Simulation summary

Calculations on a P dopant on a Te site (site 2 of 4) in monoclinic Cd5STe4 (Cm, no. 8) (on 1 of 12 sublattice sites) with r2SCAN+D4 (remark: doubtful: it includes the strain energy of another functional's geometry) yield a substitution energy E_sub of 1.61 eV. With HSE06 hybrid DFT, we obtain for orthorhombic NPtZr3 (Cmcm, no. 63) a calculated band gap Eg of 0.00 eV. Calculations on a neutral Pd vacancy (site 5 of 7) in orthorhombic BiPd14Pt (Amm2, no. 38) (supercell size: 32 atoms, reference: pure elements) with HSE06 hybrid DFT (remark: doubtful: it includes the strain energy of another functional's geometry) yield an E_f of 1.35 eV. With r2SCAN+rVV10, we obtain for an orthorhombic As2Ga3Sb(110) slab (Cmc2_1, no. 36) (d_slab = 12.1 Å) an electron affinity of 3.88 eV. With r2SCAN meta-GGA, we obtain for neutral antisite La on the Ru sublattice in tetragonal Ge2LaNiRu (I-4m2, no. 119) (supercell size: 25 atoms, reference: pure elements) an E_f of 2.08 eV. Calculations on Y4SiPTe2 (P2/m) with TM yield a near-Fermi-level density of states (DOS, window half-width ≈ 0.4 eV) of 0.276 states/eV per atom. With DFT (PBEsol), we obtain for a neutral Sc-on-Hf antisite in Sc4HfNi5 (P4/mmm) (40-atom cell, from the pure elements) an E_f of -0.15 eV. With DFT (PBEsol), we obtain for an orthorhombic CoNi5Pt6(010) slab (Cmmm, no. 65) (d_slab = 11.4 Å) an E_vac − EF of 5.40 eV. Calculations on the (100) surface of Ba2CaB2S6 (C2/m) (5.0 Å film) with r2SCAN meta-GGA yield a calculated minimum direct band gap of 2.905 eV. With DFT (PBEsol), we obtain for a Na dopant on a Sr site in orthorhombic O6Sc2SrTi (Pmn2_1, no. 31) (on 1 of 4 sublattice sites) a total spin magnetic moment of the cell of 1 μ_B and a maximum site-projected spin moment of 0.324 μ_B. With r2SCAN meta-GGA, we obtain for a film with its surfaces parallel to the (001) planes of AlY (approximately 11 Å thick, with Si on the outermost Al sites) a near-Fermi-level density of states (DOS, window half-width ≈ 0.2 eV) of 0.800 states/eV per atom. With HSE06 hybrid DFT, we obtain for a neutral Re vacancy (4-fold site) in Mo2Re2S5Te3 (Pm) (48-atom cell) a near-Fermi-level density of states (DOS, window half-width ≈ 0.4 eV) of 0.265 states/eV per atom. Calculations on In substituting for Co in Co3Si (P63/mmc) (1 in 18) with DFT (PBEsol) yield a substitution energy E_sub of 2.19 eV. With r2SCAN meta-GGA, we obtain for Ag substituting for Rh in ScRhPtSn (I-4m2) (1 in 8) a cell length a of 4.254 angstrom, a cell length c of 7.543 angstrom, an average bond length at the dopant site (12 nearest neighbors) of 2.933 angstrom and a relative change in mean atomic volume of 1.191 %. Calculations on a Ta dopant on a Mo site in AlB2-type B2Mo (on 1 of 8 sublattice sites) with LDA (VWN) yield a near-Fermi-level density of states (DOS, window half-width ≈ 0.4 eV) of 0.476 states/eV per atom. With HSE06 hybrid DFT, we obtain for Cu substituting for Mg (site 3 of 4) in Mg7NiO8 (P4/mmm) (1 in 28) (remark: doubtful) a calculated max. energy gap near EF of 2.551 eV, a calculated HOMO-LUMO gap of 2.551 eV, a total spin magnetic moment of the cell of 7 μ_B and a maximum site-projected spin moment of 1.730 μ_B. Calculations on a film with its surfaces parallel to the (001) planes of Tm (approximately 8 Å thick, with La on the outermost Tm sites) with PBEsol+U (remark: doubtful) yield a near-Fermi-level density of states (DOS, window half-width ≈ 0.2 eV) of 2.422 states/eV per atom and a spin polarization ratio near the Fermi energy of -9.81 %. Calculations on a rhombohedral BiMgO3(11-20) slab (R-3, no. 148) (d_slab = 11.1 Å) with MACE-MPA-0 (machine-learned potential) yield an E_surf of 0.75 J/m². With DFT (PBEsol), we obtain for monoclinic Al2In3P5 (C2/m, no. 12) a near-Fermi-level density of states (DOS, window half-width ≈ 0.2 eV) of 0.445 states/eV per atom. Calculations on hexagonal Co12P7Y2 (P-6, no. 174) with HISS yield a maximum site-projected spin moment of 2.045 μ_B. With r2SCAN meta-GGA, we obtain for tetragonal LiNa2S4Ta (P-42m, no. 111) a cell length a of 6.867 angstrom and a cell length c of 6.091 angstrom. Calculations on a neutral Pd vacancy in tetragonal PdPt2Ti2 (P4/mbm, no. 127) (supercell size: 30 atoms, reference: pure elements) with DFT (PBEsol) yield an E_f of 2.41 eV. Calculations on Mn substituting for V (next to 1 Al, 7 Cr and 6 V) in V6Cr5Al (C2/m) (1 in 12) with r2SCAN meta-GGA yield a cell length a of 7.139 angstrom, a b-axis lattice constant of 12.33 angstrom, a cell length c of 4.113 angstrom, an average bond length at the dopant site (14 nearest neighbors) of 2.667 angstrom and a relative change in mean atomic volume of -0.976 %. Calculations on orthorhombic Au2Ca (Imma, no. 74) with r2SCAN+D4 yield a near-Fermi-level density of states (DOS, window half-width ≈ 0.4 eV) of 0.312 states/eV per atom. Calculations on a Ni dopant on an Al site in tetragonal Al4CoFe2 (I4/mmm, no. 139) (on 1 of 16 sublattice sites) with DFT (PBEsol) (remark: doubtful: the average over energy may be far from the value at the Fermi level itself, and can even change the other way) yield a near-Fermi-level density of states (DOS, window half-width ≈ 0.4 eV) of 0.935 states/eV per atom. Calculations on a neutral C interstitial in CeCr2CSi2 (P4/mmm) (24-atom cell) with r2SCAN meta-GGA yield a spin polarization ratio near the Fermi energy of 12.00 %, a total spin magnetic moment of the cell of 11.03 μ_B and a maximum site-projected spin moment of 1.542 μ_B. With r2SCAN meta-GGA, we obtain for tetragonal Br5Fr2NbSe (I4mm, no. 107) an electron effective mass m* of 1.72 m₀. Calculations on monoclinic FeGe2ScZr (C2/m, no. 12) with DFT (PBEsol) yield a near-Fermi-level density of states (DOS, window half-width ≈ 0.4 eV) of 0.736 states/eV per atom. With HSE06 hybrid DFT, we obtain for orthorhombic CsNa2RbSSe (Imm2, no. 44) a formation energy from the elements of -1.17 eV atom⁻¹. Calculations on a Te dopant on an I site in monoclinic H2INa (P2_1/m, no. 11) (on 1 of 8 sublattice sites) with r2SCAN+D3(BJ) yield a total spin magnetic moment of the cell of 1 μ_B and a maximum site-projected spin moment of 0.450 μ_B. Calculations on tetragonal Cu2LaSbSn (P4/nmm, no. 129) with r2SCAN+SOC yield a near-Fermi-level density of states (DOS, window half-width ≈ 0.2 eV) of 0.110 states/eV per atom. Calculations on a neutral Ca vacancy (site 1 of 2) in tetragonal As5Ca8Se (I-4, no. 82) (28 atoms/cell) with DFT (PBEsol) yield a near-Fermi-level density of states (DOS, window half-width ≈ 0.4 eV) of 0.436 states/eV per atom.